Compound; System; Theory; Remark; Result
unsupported (100) nanosheet comprising 4 cationic layers of t-ZrO2 (P42/nmc); indices in the a, b, c = 3.6, 3.6, 5.2 Å setting, adsorbate-free; r2SCAN+rVV10; "not checked against measurements; the film left that phase as it relaxed, and what it became depends on the search"; "slab energy in excess of the bulk crystal divided by the total area of both surfaces 1.440 J m-2; relative energy with the bulk monoclinic (P21/c) phase set to zero 901.5 meV per cation; absolute vacuum-level difference between the two surfaces 0.00 eV"
unsupported (001) nanosheet comprising 2 cationic layers of t-HfO2 (P42/nmc); indexed with a = 3.6 Å, b = 3.6 Å, c = 5.2 Å, coverage of 2 H2O per 25 Å² on each surface; HSE06 on r2SCAN+rVV10 geometries; "not checked against measurements; the film left that phase as it relaxed, and what it became depends on the search"; "slab energy in excess of the bulk crystal and free H2O at 0 K, divided by the total area of both surfaces -0.079 J m-2; energy with respect to the bulk monoclinic (P21/c) phase and isolated H2O at 0 K 92.3 meV per cation"